Relaxed structures from a DFT study of interstitial Ni at the Si core of the basal 90° Shockley partial in SiC (P63mc)

They can include metastable forms and reference structures, such as a clean host or a free molecule. Learned potentials proposed many of the starting structures, and made any amorphous part.

The defect in the dipole's cell (C448NiSi448, charge +2), relaxed in r2SCAN:
897
Lattice="19.5304 -20.1947 -1.4829 17.7455 20.1947 1.5496 0 0 12.3107" pbc="T T T"
C 7.014 -2.978 -0.084
Si 5.336 -2.252 -0.101
C 19.099 -17.971 -0.023
Si 20.9 -17.346 -0.028
C 20.981 -15.451 -0.006
C 15.684 -15.429 0
Si 17.462 -14.802 0
Si 22.775 -14.828 -0.002
C 17.497 -12.909 0.018
C 22.814 -12.921 0.023
Si 15.736 -12.278 0.02
Si 21.042 -12.286 0.022
Si 26.389 -12.322 0.044
C 10.429 -10.416 0.028
C 15.737 -10.399 0.035
C 21.055 -10.388 0.039
C 26.402 -10.402 0.049
Si 13.964 -9.78 0.036
Si 19.275 -9.76 0.04
Si 24.623 -9.754 0.045
C 8.651 -7.949 0.007
Si 10.423 -7.355 0.039
C 31.826 -5.331 0.03
Si 6.938 -4.85 -0.032
Si 28.255 -4.673 0.041
C 28.33 -2.77 0.021
C 33.745 -2.818 0.005
Si 26.542 -2.186 0.045
Si 31.983 -2.167 -0.004
C 13.945 -7.902 0.052
C 19.258 -7.861 0.057
C 24.625 -7.831 0.056
C 29.983 -7.843 0.05
Si 15.7 -7.26 0.059
Si 21.029 -7.231 0.059
Si 26.413 -7.199 0.058
C 10.416 -5.508 0.061
C 15.65 -5.375 0.08
C 20.98 -5.334 0.074
C 26.419 -5.271 0.066
Si 12.142 -4.819 0.083
Si 17.396 -4.728 0.082
Si 22.748 -4.697 0.073
C 12.087 -2.935 0.128
C 17.282 -2.833 0.101
C 22.629 -2.795 0.092
Si 15.48 -2.219 0.116
Si 20.788 -2.185 0.094
C 15.253 -0.334 0.143
C 20.567 -0.293 0.108
C 26.974 -0.263 0.143
Si 18.745 0.332 0.112
Si 10.322 -2.408 0.154
Si 13.422 0.278 0.192
C 9.897 -0.575 0.449
Ni 25.224 -0.554 1.046
C 8.31 -0.558 1.1
C 4.44 -2.873 1.45
Si 7.893 -2.391 1.442
C 2.93 -0.317 1.419
C 29.688 -0.242 1.441
Si 4.759 0.293 1.369
C 4.936 2.184 1.433
Si 6.776 2.766 1.439
Si 18.248 -17.332 1.52
C 23.654 -15.471 1.533
C 18.326 -15.441 1.536
Si 14.84 -14.77 1.544
Si 20.11 -14.812 1.537
Si 7.77 -7.346 1.539
C 7.783 -5.492 1.522
Si 2.717 -2.212 1.456
Si 34.681 -2.191 1.54
C 34.877 -0.295 1.509
Si 36.686 0.332 1.513
Si 31.455 0.372 1.492
C 31.584 2.264 1.533
Si 33.363 2.88 1.533
C 6.818 4.674 1.494
C 12.21 9.77 1.549
Si 10.435 10.422 1.542
C 15.804 12.308 1.532
C 21.102 12.289 1.535
Si 17.588 12.933 1.529
Si 22.874 12.893 1.536
Si 12.252 12.958 1.529
C 17.649 14.825 1.51
C 22.912 14.767 1.513
Si 14.113 15.476 1.509
Si 19.44 15.454 1.504
C 19.558 17.351 1.474
Si 17.816 17.995 1.478
C 14.859 -12.892 1.559
C 20.151 -12.912 1.557
C 25.487 -12.948 1.576
Si 13.094 -12.269 1.561
Si 18.384 -12.282 1.56
Si 23.713 -12.298 1.567
C 13.089 -10.406 1.573
C 18.391 -10.393 1.576
C 23.728 -10.389 1.581
Si 11.315 -9.805 1.57
Si 16.615 -9.765 1.578
Si 21.947 -9.754 1.581
Si 27.296 -9.76 1.592
C 11.305 -7.945 1.579
C 16.593 -7.875 1.595
C 21.94 -7.842 1.595
C 27.306 -7.829 1.597
Si 13.057 -7.298 1.593
Si 18.357 -7.243 1.598
Si 23.721 -7.209 1.597
Si 29.099 -7.206 1.598
C 13.024 -5.425 1.617
C 18.304 -5.353 1.616
C 23.692 -5.29 1.607
C 29.127 -5.284 1.596
Si 9.546 -4.916 1.602
Si 14.755 -4.753 1.624
Si 20.061 -4.714 1.617
Si 30.956 -4.692 1.577
Si 25.484 -4.647 1.596
C 19.944 -2.816 1.633
C 31.046 -2.791 1.56
C 25.447 -2.697 1.613
Si 18.124 -2.201 1.64
Si 23.489 -2.195 1.622
Si 29.282 -2.114 1.551
Si 21.388 0.366 1.641
C 10.507 2.083 1.646
C 15.932 2.203 1.641
C 21.235 2.244 1.628
Si 12.298 2.767 1.643
Si 17.687 2.845 1.629
Si 28.178 3.043 1.57
C 12.234 4.669 1.6
C 17.609 4.73 1.603
C 22.907 4.795 1.612
C 28.178 4.877 1.562
Si 8.624 5.282 1.559
Si 14.015 5.33 1.598
Si 19.367 5.378 1.601
Si 24.655 5.45 1.603
Si 29.951 5.456 1.56
C 8.636 7.214 1.553
C 13.992 7.237 1.575
C 19.336 7.266 1.58
C 24.641 7.31 1.58
C 29.953 7.319 1.57
Si 12.204 7.857 1.567
Si 17.553 7.885 1.575
Si 22.864 7.909 1.58
Si 28.18 7.925 1.572
C 17.551 9.774 1.556
C 22.857 9.775 1.563
Si 15.777 10.406 1.55
Si 21.088 10.406 1.556
Si 26.399 10.386 1.568
C 9.56 -3.087 1.665
C 14.655 -2.861 1.653
Si 12.868 -2.261 1.676
C 17.918 -0.314 1.654
C 23.274 -0.273 1.661
Si 16.097 0.311 1.672
C 26.433 2.413 1.654
Si 22.947 2.937 1.654
C 12.576 -0.379 1.758
Si 10.702 0.184 1.889
Si 26.826 0.652 2.004
Si 7.492 0.207 2.748
C 5.619 -0.359 2.879
Si 28.939 0.571 2.928
Si 6.938 -4.849 3.046
C 7.014 -2.978 2.994
Si 5.336 -2.252 2.977
C 32.266 -0.275 3.033
Si 2.074 0.322 2.967
C 7.683 2.104 2.968
C 2.238 2.213 2.989
Si 4.054 2.826 2.98
Si 5.928 5.329 3.034
C 20.293 14.81 3.048
Si 22.074 15.426 3.043
Si 16.787 15.464 3.046
C 16.902 17.362 3.023
C 19.101 -17.97 3.057
Si 20.901 -17.345 3.051
C 20.981 -15.45 3.073
C 15.69 -15.425 3.079
Si 17.465 -14.8 3.08
Si 22.775 -14.828 3.077
C 17.5 -12.907 3.096
C 22.814 -12.921 3.1
Si 15.739 -12.274 3.1
Si 21.042 -12.286 3.1
Si 26.389 -12.321 3.122
C 10.429 -10.414 3.107
C 15.738 -10.396 3.115
C 21.055 -10.388 3.116
C 26.401 -10.4 3.127
Si 13.965 -9.778 3.116
Si 19.275 -9.76 3.118
Si 24.623 -9.752 3.123
C 8.651 -7.949 3.085
C 13.945 -7.901 3.13
C 19.258 -7.86 3.134
C 24.623 -7.828 3.134
C 29.985 -7.845 3.136
Si 10.423 -7.355 3.117
Si 15.7 -7.26 3.137
Si 21.03 -7.231 3.137
Si 26.408 -7.186 3.134
C 10.416 -5.508 3.139
C 31.831 -5.333 3.118
C 26.397 -5.247 3.141
Si 28.205 -4.603 3.119
C 33.757 -2.821 3.089
C 28.205 -2.618 3.098
Si 32.001 -2.165 3.085
Si 34.056 0.346 3.054
C 34.206 2.237 3.07
C 29.039 2.423 3.087
Si 9.541 2.69 3.137
Si 30.792 2.962 3.082
C 9.525 4.623 3.116
C 14.931 4.709 3.142
C 20.268 4.747 3.142
C 25.54 4.844 3.142
C 30.819 4.826 3.093
Si 11.317 5.292 3.13
Si 16.7 5.358 3.137
Si 22.015 5.408 3.147
Si 27.299 5.478 3.11
C 11.31 7.215 3.108
C 16.669 7.254 3.116
C 21.991 7.283 3.123
C 27.293 7.331 3.11
Si 9.53 7.856 3.093
Si 14.882 7.871 3.111
Si 20.213 7.897 3.116
Si 25.519 7.924 3.118
C 9.54 9.78 3.083
C 14.884 9.77 3.092
C 20.207 9.775 3.097
C 25.511 9.778 3.108
Si 13.108 10.408 3.087
Si 18.437 10.409 3.091
Si 23.738 10.395 3.1
C 13.133 12.32 3.072
C 18.46 12.302 3.072
C 23.742 12.264 3.08
Si 14.926 12.939 3.068
Si 20.237 12.923 3.07
C 14.984 14.836 3.051
C 15.65 -5.376 3.158
C 20.983 -5.332 3.151
Si 12.142 -4.82 3.16
Si 17.396 -4.729 3.159
Si 22.754 -4.697 3.156
C 12.087 -2.935 3.206
C 17.282 -2.835 3.178
C 22.649 -2.791 3.173
Si 10.322 -2.408 3.232
Si 15.481 -2.22 3.193
Si 20.802 -2.188 3.17
Si 26.284 -2.098 3.216
C 15.252 -0.335 3.218
C 20.6 -0.299 3.18
Si 18.763 0.331 3.184
C 13.241 2.169 3.193
C 18.598 2.22 3.169
C 23.859 2.281 3.169
Si 15.01 2.819 3.175
Si 20.338 2.867 3.171
Si 25.561 2.996 3.189
C 25.866 -0.225 3.343
Si 13.422 0.277 3.269
Si 24.057 0.408 3.26
C 9.897 -0.575 3.527
C 8.31 -0.558 4.178
Si 4.759 0.293 4.447
C 4.44 -2.873 4.528
Si 7.893 -2.391 4.519
Si 2.717 -2.212 4.534
C 2.929 -0.317 4.498
C 29.658 -0.201 4.47
C 4.935 2.184 4.511
Si 6.775 2.766 4.517
C 18.005 19.892 4.535
Si 18.246 -17.333 4.6
C 23.654 -15.472 4.612
C 18.326 -15.441 4.616
Si 14.834 -14.776 4.62
Si 20.11 -14.812 4.616
C 14.856 -12.896 4.636
C 20.151 -12.912 4.635
Si 13.092 -12.27 4.639
Si 18.384 -12.283 4.638
Si 23.712 -12.298 4.644
Si 11.315 -9.805 4.649
Si 7.77 -7.346 4.617
C 7.783 -5.492 4.599
C 31.017 -2.77 4.627
Si 34.685 -2.19 4.621
Si 29.238 -2.064 4.609
C 34.887 -0.294 4.598
Si 36.689 0.333 4.597
Si 31.446 0.384 4.557
C 31.595 2.273 4.61
Si 33.37 2.883 4.614
Si 28.174 3.034 4.634
C 6.817 4.674 4.572
C 28.176 4.875 4.637
Si 8.624 5.282 4.637
Si 29.951 5.458 4.634
C 8.635 7.215 4.631
C 29.953 7.322 4.647
Si 12.204 7.857 4.645
C 12.211 9.77 4.628
C 17.551 9.773 4.634
C 22.857 9.776 4.641
Si 10.435 10.422 4.623
Si 15.777 10.406 4.628
Si 21.088 10.406 4.633
Si 26.399 10.386 4.646
C 15.804 12.308 4.61
C 21.102 12.289 4.613
Si 17.588 12.933 4.607
Si 22.874 12.894 4.614
Si 12.254 12.958 4.612
C 17.65 14.825 4.588
C 22.912 14.767 4.591
Si 14.117 15.475 4.591
Si 19.441 15.454 4.582
C 19.559 17.351 4.552
Si 17.817 17.995 4.557
C 25.487 -12.948 4.654
C 13.089 -10.407 4.652
C 18.391 -10.393 4.654
C 23.728 -10.389 4.658
Si 16.616 -9.765 4.657
Si 21.945 -9.756 4.659
Si 27.295 -9.756 4.668
C 11.305 -7.946 4.657
C 16.593 -7.875 4.673
C 21.935 -7.848 4.673
C 27.302 -7.821 4.672
Si 13.057 -7.299 4.672
Si 18.357 -7.243 4.676
Si 23.713 -7.214 4.677
Si 29.091 -7.187 4.668
C 13.024 -5.426 4.695
C 18.304 -5.353 4.693
C 23.677 -5.308 4.69
C 29.107 -5.247 4.66
Si 9.546 -4.916 4.679
Si 14.756 -4.754 4.702
Si 20.061 -4.715 4.694
Si 25.457 -4.653 4.696
Si 30.942 -4.674 4.65
C 9.56 -3.087 4.743
C 14.655 -2.861 4.73
C 19.946 -2.817 4.706
C 25.369 -2.746 4.726
Si 18.127 -2.202 4.714
Si 23.504 -2.154 4.722
C 17.922 -0.316 4.722
Si 16.099 0.31 4.744
Si 21.416 0.35 4.732
C 10.507 2.083 4.723
C 15.932 2.202 4.717
C 21.241 2.238 4.705
C 26.432 2.392 4.718
Si 12.298 2.767 4.72
Si 17.687 2.843 4.705
Si 22.971 2.897 4.711
C 12.233 4.669 4.678
C 17.608 4.729 4.679
C 22.913 4.773 4.681
Si 14.014 5.33 4.675
Si 19.366 5.376 4.677
Si 24.655 5.448 4.678
C 13.991 7.237 4.653
C 19.335 7.265 4.656
C 24.639 7.31 4.659
Si 17.553 7.885 4.652
Si 22.865 7.91 4.657
Si 28.181 7.927 4.651
Si 12.868 -2.261 4.754
C 12.576 -0.379 4.835
C 23.228 -0.271 4.757
Si 10.702 0.184 4.966
Si 26.643 0.554 4.969
Si 7.492 0.207 5.826
Si 28.842 0.548 5.943
C 5.62 -0.359 5.957
Si 2.073 0.322 6.048
C 7.683 2.104 6.046
C 19.097 -17.971 6.137
Si 20.899 -17.346 6.13
Si 6.938 -4.85 6.124
C 7.014 -2.978 6.071
Si 5.336 -2.252 6.054
C 32.241 -0.269 6.109
Si 34.042 0.347 6.133
C 2.237 2.213 6.069
Si 4.054 2.825 6.059
Si 5.928 5.329 6.112
C 18.461 12.302 6.149
Si 14.928 12.939 6.148
Si 20.237 12.924 6.148
C 14.987 14.835 6.132
C 20.293 14.811 6.126
Si 22.074 15.426 6.121
Si 16.789 15.464 6.125
C 16.905 17.361 6.104
C 20.98 -15.451 6.151
C 15.682 -15.429 6.156
Si 17.46 -14.803 6.158
Si 22.774 -14.828 6.155
C 17.497 -12.909 6.174
C 22.814 -12.921 6.178
Si 15.735 -12.278 6.178
Si 21.041 -12.288 6.178
Si 26.389 -12.32 6.199
C 10.429 -10.418 6.186
C 15.737 -10.399 6.193
C 21.054 -10.39 6.194
C 26.401 -10.399 6.204
Si 13.964 -9.781 6.194
Si 19.274 -9.761 6.197
Si 24.622 -9.753 6.201
C 8.651 -7.95 6.162
C 13.945 -7.903 6.209
C 19.256 -7.862 6.212
C 24.621 -7.831 6.213
C 29.98 -7.835 6.206
Si 10.423 -7.355 6.195
Si 15.7 -7.26 6.215
Si 21.027 -7.233 6.215
Si 26.406 -7.188 6.214
C 10.416 -5.508 6.217
C 15.651 -5.376 6.236
C 20.976 -5.336 6.23
C 26.393 -5.261 6.224
C 31.823 -5.326 6.19
Si 12.142 -4.819 6.238
Si 17.397 -4.729 6.236
Si 22.744 -4.696 6.233
Si 28.191 -4.591 6.193
C 33.744 -2.817 6.163
C 28.178 -2.607 6.169
Si 20.794 -2.186 6.249
Si 31.982 -2.16 6.156
C 18.594 2.219 6.244
C 34.204 2.237 6.151
C 23.856 2.27 6.249
C 29.005 2.393 6.153
Si 9.541 2.69 6.215
Si 20.337 2.864 6.237
Si 30.77 2.944 6.151
Si 25.559 2.983 6.248
C 9.525 4.623 6.194
C 14.93 4.709 6.219
C 20.266 4.746 6.217
C 25.539 4.837 6.216
C 30.809 4.814 6.168
Si 11.316 5.292 6.207
Si 16.699 5.357 6.214
Si 22.017 5.399 6.213
Si 27.296 5.474 6.184
C 11.31 7.215 6.186
C 16.669 7.254 6.193
C 21.991 7.278 6.196
C 27.292 7.329 6.188
Si 9.53 7.857 6.171
Si 14.882 7.871 6.189
Si 20.214 7.895 6.192
Si 25.518 7.923 6.195
C 9.538 9.781 6.16
C 14.885 9.769 6.17
C 20.207 9.774 6.175
C 25.512 9.778 6.186
Si 13.108 10.408 6.165
Si 18.438 10.408 6.169
Si 23.739 10.396 6.177
C 13.135 12.32 6.152
C 23.742 12.265 6.158
C 12.087 -2.935 6.283
C 17.285 -2.834 6.254
C 22.629 -2.796 6.25
Si 10.322 -2.408 6.31
Si 15.482 -2.22 6.269
Si 26.238 -2.084 6.274
C 15.253 -0.335 6.293
C 20.563 -0.301 6.252
Si 13.422 0.277 6.345
Si 18.754 0.328 6.259
Si 24.032 0.381 6.315
C 13.24 2.169 6.27
Si 15.009 2.819 6.252
C 25.826 -0.223 6.439
C 9.897 -0.575 6.605
C 8.311 -0.558 7.255
C 29.599 -0.202 7.527
Si 4.76 0.293 7.525
C 4.441 -2.874 7.606
Si 7.893 -2.391 7.597
Si 2.718 -2.212 7.612
C 2.931 -0.317 7.575
Si 31.399 0.383 7.625
C 4.936 2.184 7.589
Si 6.776 2.766 7.594
C 6.817 4.674 7.649
C 19.559 17.351 7.631
Si 17.818 17.996 7.636
C 18.004 19.892 7.618
Si 18.238 -17.335 7.678
C 23.654 -15.472 7.689
C 18.321 -15.444 7.694
Si 14.826 -14.782 7.698
Si 20.107 -14.813 7.694
C 14.852 -12.901 7.713
C 20.149 -12.913 7.713
C 25.487 -12.948 7.731
Si 13.088 -12.278 7.717
Si 18.382 -12.284 7.716
Si 23.712 -12.298 7.722
C 13.087 -10.412 7.73
C 18.39 -10.394 7.733
C 23.727 -10.39 7.736
Si 11.315 -9.807 7.726
Si 16.615 -9.767 7.735
Si 21.945 -9.757 7.736
Si 27.295 -9.758 7.746
C 11.305 -7.947 7.734
C 27.302 -7.825 7.75
Si 7.77 -7.346 7.695
Si 13.057 -7.299 7.749
Si 29.089 -7.188 7.742
C 7.783 -5.493 7.677
C 29.103 -5.247 7.732
Si 30.936 -4.673 7.724
C 31.003 -2.768 7.7
Si 34.676 -2.189 7.696
Si 29.217 -2.068 7.675
C 34.866 -0.293 7.68
Si 36.68 0.333 7.677
C 31.576 2.269 7.685
Si 33.356 2.88 7.69
Si 28.159 3.021 7.704
C 28.171 4.863 7.714
Si 8.624 5.282 7.715
Si 19.364 5.378 7.75
Si 24.652 5.445 7.749
Si 29.945 5.449 7.71
C 8.635 7.214 7.709
C 13.991 7.237 7.731
C 19.335 7.266 7.733
C 24.639 7.307 7.736
C 29.951 7.315 7.724
Si 12.203 7.858 7.723
Si 17.553 7.885 7.729
Si 22.865 7.91 7.731
Si 28.179 7.921 7.729
C 12.209 9.772 7.705
C 17.551 9.773 7.711
C 22.857 9.775 7.717
Si 10.433 10.427 7.698
Si 15.778 10.406 7.706
Si 21.088 10.406 7.71
Si 26.399 10.385 7.724
C 15.806 12.307 7.689
C 21.102 12.289 7.69
Si 17.589 12.933 7.685
Si 22.874 12.893 7.692
Si 12.251 12.963 7.686
C 17.651 14.825 7.667
C 22.912 14.767 7.668
Si 14.111 15.478 7.666
Si 19.441 15.454 7.66
C 16.593 -7.876 7.751
C 21.933 -7.849 7.751
Si 18.356 -7.244 7.754
Si 23.711 -7.215 7.754
C 13.024 -5.426 7.773
C 18.303 -5.353 7.772
C 23.672 -5.309 7.769
Si 9.546 -4.917 7.757
Si 14.756 -4.753 7.779
Si 20.06 -4.714 7.773
Si 25.453 -4.66 7.77
C 9.561 -3.087 7.82
C 14.656 -2.86 7.807
C 19.944 -2.818 7.789
C 25.352 -2.754 7.798
Si 12.869 -2.261 7.831
Si 18.125 -2.2 7.794
Si 23.484 -2.158 7.794
C 17.909 -0.315 7.799
C 23.17 -0.277 7.81
Si 16.094 0.31 7.822
Si 21.378 0.349 7.79
C 10.507 2.083 7.801
C 15.929 2.202 7.794
C 21.229 2.239 7.778
C 26.413 2.392 7.792
Si 12.298 2.767 7.797
Si 17.683 2.844 7.778
Si 22.958 2.901 7.769
C 12.234 4.669 7.755
C 17.606 4.73 7.756
C 22.908 4.776 7.754
Si 14.015 5.33 7.753
C 12.577 -0.379 7.912
Si 10.702 0.184 8.044
Si 26.589 0.552 8.026
Si 7.492 0.206 8.903
C 5.621 -0.359 9.034
Si 28.779 0.534 9.017
C 7.014 -2.978 9.149
Si 5.336 -2.252 9.132
Si 2.074 0.321 9.123
C 7.683 2.104 9.123
C 2.238 2.213 9.145
Si 4.054 2.825 9.136
C 19.097 -17.972 9.211
Si 20.899 -17.346 9.206
C 20.98 -15.452 9.228
C 15.676 -15.434 9.234
Si 17.456 -14.805 9.235
Si 22.774 -14.829 9.232
C 8.651 -7.951 9.24
Si 6.938 -4.85 9.201
C 33.739 -2.813 9.237
C 28.173 -2.618 9.246
Si 31.973 -2.163 9.227
C 32.184 -0.268 9.194
Si 34.014 0.347 9.214
C 34.189 2.235 9.229
C 28.986 2.373 9.228
Si 30.753 2.935 9.226
C 30.799 4.804 9.246
Si 5.928 5.329 9.19
Si 9.53 7.856 9.248
C 9.539 9.779 9.235
C 14.884 9.77 9.248
Si 13.108 10.409 9.241
Si 18.437 10.409 9.247
C 13.134 12.321 9.226
C 18.461 12.302 9.227
C 23.742 12.263 9.236
Si 14.927 12.94 9.223
Si 20.237 12.923 9.225
C 14.984 14.838 9.207
C 20.294 14.81 9.203
Si 22.075 15.426 9.199
Si 16.787 15.465 9.201
C 16.899 17.363 9.179
C 17.495 -12.912 9.252
C 22.814 -12.922 9.256
Si 15.733 -12.281 9.255
Si 21.041 -12.288 9.255
Si 26.389 -12.322 9.277
C 10.429 -10.419 9.262
C 15.736 -10.401 9.27
C 21.055 -10.39 9.272
C 26.401 -10.402 9.281
Si 13.964 -9.781 9.27
Si 19.275 -9.76 9.274
Si 24.622 -9.754 9.278
C 13.945 -7.903 9.286
C 19.257 -7.861 9.29
C 24.622 -7.832 9.29
C 29.984 -7.845 9.276
Si 10.424 -7.355 9.272
Si 15.7 -7.26 9.292
Si 21.029 -7.23 9.292
Si 26.407 -7.194 9.292
C 10.416 -5.508 9.294
C 15.65 -5.375 9.314
C 20.98 -5.331 9.309
C 26.393 -5.264 9.301
C 31.825 -5.327 9.262
Si 12.142 -4.819 9.315
Si 17.396 -4.728 9.314
Si 22.75 -4.691 9.314
Si 28.191 -4.606 9.268
C 17.282 -2.833 9.333
C 22.644 -2.785 9.346
Si 15.481 -2.219 9.348
Si 20.793 -2.184 9.331
Si 26.227 -2.105 9.33
C 20.54 -0.299 9.324
Si 18.737 0.33 9.334
Si 23.941 0.396 9.335
C 13.24 2.169 9.349
C 18.587 2.221 9.32
C 23.831 2.284 9.32
Si 9.541 2.689 9.293
Si 15.009 2.819 9.33
Si 20.325 2.871 9.305
Si 25.536 2.99 9.304
C 9.525 4.623 9.272
C 14.931 4.709 9.297
C 20.263 4.751 9.292
C 25.532 4.836 9.295
Si 11.317 5.292 9.285
Si 16.7 5.358 9.291
Si 22.01 5.413 9.281
Si 27.296 5.457 9.263
C 11.31 7.215 9.263
C 16.669 7.254 9.271
C 21.989 7.286 9.27
C 27.293 7.316 9.268
Si 14.882 7.871 9.267
Si 20.212 7.898 9.268
Si 25.519 7.918 9.272
C 20.206 9.776 9.252
C 25.513 9.774 9.264
Si 23.739 10.393 9.254
C 12.087 -2.935 9.361
Si 10.323 -2.408 9.387
C 15.253 -0.334 9.373
Si 13.422 0.278 9.424
C 25.709 -0.247 9.469
C 9.898 -0.575 9.682
C 8.311 -0.558 10.333
Si 4.76 0.293 10.602
C 4.44 -2.874 10.683
Si 7.893 -2.391 10.675
Si 2.717 -2.212 10.689
C 2.931 -0.317 10.652
C 34.872 -0.295 10.744
C 29.451 -0.206 10.667
Si 36.682 0.332 10.747
Si 31.351 0.386 10.723
C 4.936 2.183 10.666
Si 6.776 2.766 10.672
C 6.818 4.674 10.727
C 17.65 14.825 10.743
C 22.912 14.767 10.746
Si 14.11 15.479 10.741
Si 19.441 15.454 10.737
C 19.558 17.351 10.708
Si 17.816 17.995 10.712
C 18.005 19.891 10.692
Si 18.242 -17.335 10.752
C 23.654 -15.472 10.766
C 18.323 -15.444 10.769
Si 14.822 -14.79 10.776
Si 20.108 -14.813 10.77
C 14.848 -12.906 10.791
C 20.15 -12.913 10.791
C 25.487 -12.948 10.809
Si 13.088 -12.275 10.792
Si 18.382 -12.284 10.793
Si 23.713 -12.299 10.8
C 13.087 -10.411 10.804
C 18.39 -10.394 10.809
C 23.728 -10.39 10.814
Si 11.315 -9.806 10.803
Si 16.615 -9.766 10.811
Si 21.946 -9.755 10.814
Si 27.295 -9.761 10.823
C 11.305 -7.946 10.811
C 16.593 -7.875 10.828
C 21.937 -7.845 10.828
C 27.305 -7.832 10.826
Si 7.77 -7.346 10.772
Si 13.057 -7.298 10.826
Si 18.356 -7.243 10.831
Si 23.718 -7.213 10.831
Si 29.097 -7.206 10.812
C 7.783 -5.493 10.755
C 18.303 -5.352 10.85
C 23.687 -5.3 10.847
C 29.12 -5.283 10.794
Si 9.546 -4.917 10.835
Si 30.943 -4.683 10.797
C 31.015 -2.77 10.769
Si 34.676 -2.19 10.77
Si 29.23 -2.11 10.754
C 31.554 2.264 10.766
Si 33.346 2.875 10.769
Si 22.929 2.951 10.824
Si 28.157 2.966 10.793
C 12.234 4.669 10.833
C 17.608 4.731 10.835
C 22.899 4.804 10.824
C 28.159 4.822 10.8
Si 8.624 5.282 10.792
Si 14.015 5.33 10.831
Si 19.366 5.379 10.829
Si 24.651 5.448 10.828
Si 29.936 5.431 10.791
C 8.635 7.214 10.786
C 13.992 7.236 10.808
C 19.336 7.266 10.811
C 24.639 7.308 10.815
C 29.945 7.302 10.804
Si 12.204 7.857 10.8
Si 17.553 7.885 10.807
Si 22.863 7.909 10.81
Si 28.178 7.921 10.805
C 12.211 9.769 10.782
C 17.551 9.774 10.789
C 22.857 9.774 10.795
Si 10.435 10.422 10.772
Si 15.777 10.406 10.783
Si 21.088 10.405 10.788
Si 26.399 10.384 10.801
C 15.804 12.308 10.765
C 21.103 12.288 10.768
Si 17.588 12.933 10.762
Si 22.874 12.892 10.769
Si 12.252 12.961 10.76
C 13.024 -5.425 10.85
Si 14.755 -4.753 10.857
Si 20.059 -4.713 10.85
Si 25.475 -4.659 10.854
C 9.561 -3.087 10.898
C 14.655 -2.86 10.886
C 19.939 -2.815 10.868
C 25.421 -2.729 10.903
Si 12.868 -2.261 10.909
Si 18.122 -2.199 10.873
Si 23.512 -2.144 10.892
C 17.913 -0.313 10.885
C 23.131 -0.252 10.865
Si 16.094 0.311 10.904
Si 21.331 0.364 10.856
C 10.507 2.083 10.879
C 15.93 2.203 10.874
C 21.217 2.251 10.852
C 26.381 2.352 10.864
Si 12.298 2.767 10.875
Si 17.684 2.845 10.859
C 12.577 -0.379 10.991
Si 26.265 0.553 11.004
Si 10.702 0.184 11.122
Si 7.492 0.206 11.981
C 5.62 -0.359 12.112
C 32.22 -0.273 12.247
Si 2.074 0.321 12.199
C 7.683 2.104 12.201
C 2.238 2.213 12.222
Si 4.054 2.825 12.213
Si 34.033 0.344 12.276
Si 28.811 0.434 12.289
C 34.196 2.234 12.301
C 28.951 2.308 12.335
Si 30.741 2.91 12.317
C 9.526 4.623 12.349
C 30.789 4.787 12.328
Si 5.928 5.329 12.267
Si 27.298 5.467 12.34
C 11.31 7.215 12.341
C 16.67 7.254 12.349
C 27.292 7.322 12.342
Si 9.531 7.856 12.325
Si 14.882 7.871 12.344
Si 20.212 7.897 12.348
Si 25.519 7.922 12.349
C 9.54 9.779 12.313
C 14.884 9.77 12.325
C 20.207 9.775 12.33
C 25.512 9.777 12.341
Si 13.108 10.408 12.319
Si 18.437 10.409 12.324
Si 23.738 10.394 12.332
C 13.133 12.32 12.302
C 18.46 12.302 12.305
C 23.742 12.263 12.313
Si 14.926 12.94 12.3
Si 20.237 12.923 12.303
C 14.983 14.838 12.283
C 20.293 14.81 12.281
Si 22.074 15.425 12.276
Si 16.786 15.464 12.278
C 16.899 17.363 12.256
Si 23.747 0.579 12.356
C 13.241 2.169 12.427
C 18.593 2.222 12.403
C 23.793 2.384 12.388
Si 9.541 2.69 12.37
Si 15.01 2.819 12.409
Si 20.331 2.874 12.394
Si 25.552 2.988 12.427
C 14.931 4.709 12.376
C 20.266 4.751 12.375
C 25.537 4.832 12.372
Si 11.317 5.292 12.363
Si 16.701 5.358 12.37
Si 22.012 5.41 12.372
C 21.99 7.284 12.353
C 18.005 19.891 13.766
